Compound  Case  Method  Remark  Result
CH<sub>3</sub>CO* → CH<sub>2</sub>CO* + H* on Ru(0001)  -  rev-vdW-DF2  -  d<sub>TS</sub>(C-H), breaking bond 1.53 Å; modulus of the imaginary harmonic frequency of the transition structure on a rigid slab 890 cm^-1; q<sub>Bader</sub>(ads) at the TS -0.62 e; ZPE(TS) − ZPE(reactant state) -0.15 eV
clean TiN(100) slab  C atom (in C3H9Si; bonded to 3 H and Si; one of 3 alike) of the adsorbed product of the step SiMe3(NMe2) → SiMe3* + NMe2*, surface coverage 0.86 nm⁻²  r²SCAN ΔSCF on r²SCAN+rVV10 geometries  not checked against measurements; the product may have lower forms; the hole is probably overscreened in this small cell  C 1s core-electron binding energy shift (ΔCEBE) from C with 3 H and one Si as bonded neighbours in an isolated DMATMS molecule, adsorbate-free work function added -1.61 eV; C 1s XPS shift, final-state part (ref. C bonded to 3 H and 1 Si in SiMe3(NMe2) gas, Φ of adsorbate-free surface added) -2.06 eV
gas-phase reaction InF3(CO) → InF3 + CO  -  a collision-limit estimate on ωB97M-V//PBE0-D3(BJ)  not checked against measurements  upper limit of log10 k∞ (k∞ in s⁻¹) at 200 °C 11.5; upper limit of log10 k∞ (k∞ in s⁻¹) at 300 °C 12.4; upper limit of log10 k∞ (k∞ in s⁻¹) at 400 °C 13.0
wurtzite AlN with La on 16.7% of the cation sites, with the dopants filling whole columns along c  stress-free, Al40La8N48 cell  r²SCAN+rVV10  -  mean Born effective charge of Al, ⊥ c 2.61 e; mean Z*<sub>33</sub> of Al (3 ∥ c) 2.60 e; mean Born effective charge of La, ⊥ c 3.89 e; mean Z*<sub>33</sub> of La (3 ∥ c) 4.07 e; mean Born effective charge of N, ⊥ c -2.82 e; mean Z*<sub>33</sub> of N (3 ∥ c) -2.84 e